First-principles data

At the rev-vdW-DF2 level, the reaction SiH3N(CH3)2* → N(CH3)2* + SiH3* on Si-terminated NbSi2(10-12) precovered with 9.1 Cl per nm² (1.53 nm² cell) (remark: this method missed its lab check on clean surfaces' barriers; the layer has a lower arrangement that the search missed; the surface itself rearranges; the layer rearranges into a higher form than its reference, and a lower one may exist; the search may have missed a lower arrangement of the layer; may include a further rebuilding of the surface; it binds differently on the clean surface) shows a transition-state energy relative to that on the clean surface, both referenced to the gas phase of 2.08 eV.

According to hybrid DFT (HSE06), Se on Si's site next to Sn on Si's site in diamond cubic Si in Fd-3m (net spin 0 μB at charge +2 and 1 μB at charge +1) (remark: such values missed their lab check) has a 0 K emission peak width (FWHM) for capture of a CBM electron by the +2 charge state of 0.06 eV and an emission FWHM at 0 K for hole capture in charge state +1 of 0.07 eV.

At the transition-state theory on r²SCAN+rVV10 level, the reaction BH3 → BH2* + H* (dissociative adsorption) on Al(111) surface, no adsorbates or surface termination groups (cell cross-section 1.10 nm² parallel to the surface) (remark: this method missed its lab check on barriers) shows a log10 of the rate coefficient in s⁻¹ for crossing the barrier out of the adsorbed state at 100 °C of -2.4, a log10 of the rate coefficient in s⁻¹ for crossing the barrier out of the adsorbed state at 200 °C of 1.0, a log10 of the rate coefficient in s⁻¹ for crossing the barrier out of the adsorbed state at 300 °C of 3.2 and a log10 of the rate coefficient in s⁻¹ for crossing the barrier out of the adsorbed state at 400 °C of 4.7.

At the hybrid DFT (HSE06) level, La at the Hf position paired with an interstitial H atom in hafnon (HfSiO4) (lowest-energy structure taken separately for each charge) (remark: not checked against measurements) shows a relaxation volume in charge state +1 with the Fermi level at the valence band maximum of 18.9 Å^3 and a V_rel (q = +1, EF = CBM) of 22.9 Å^3.

At the r²SCAN with half a core hole level, an O atom (neighbours Ga at 2.10 Å (which has 5 O), In at 2.20 Å (5 O), In at 2.21 Å (5 O), In at 2.21 Å (6 O)) in a-InGaO (In:Ga = 3:1) (defect-free, melt-quenched sample 8, broadened by 1 eV, energy scale aligned to the experimental peak of ZnO) (remark: such values missed their lab check; a learned potential made the glass) shows an onset energy of the oxygen K-edge NEXAFS spectrum at the 0.25 Mb level of 531.93 eV, an O K-edge XAS centroid (528–548 eV) of 538.40 eV, an oxygen K-edge absorption peak energy (1st of 3 peaks) of 533.9 eV, an O K-edge absorption peak energy (2nd of 3 peaks) of 536.4 eV and an energy of the 3rd of 3 absorption maxima at the oxygen K edge of 539.4 eV.

According to r²SCAN+rVV10, the reaction O(g) → O(surface) on Ge(111), with one H on each top Ge atom, after adsorbing 7.2 O per nm² (1.25 nm² cell) (remark: this method missed its lab check on metals) has an avg. reaction energy, zero to current coverage of -5.42 eV.

According to harmonic transition-state theory on RPBE//rev-vdW-DF2, CH3OH* → CH3O* + H* on Mo(110) precovered with 4.5 N(CH3)2/nm² (1.12 nm² of surface per periodic cell) (remark: the layer rearranges into a higher form than its reference, and a lower one may exist) has a log10 of the reverse reaction rate per site in s⁻¹ at unit coverages and 300 °C of -1.2.

At the r²SCAN+rVV10//rev-vdW-DF2 level, SiH3Cl* → SiH3* + Cl* on Si-terminated HfSi(210) (b < c < a) (remark: the same calculation in rev-vdW-DF2 missed its lab check; it probably has a faster way to split) shows an activation barrier relative to the adsorbed reactant of 0.03 eV and an ETS relative to the gas-phase reactant of -1.63 eV.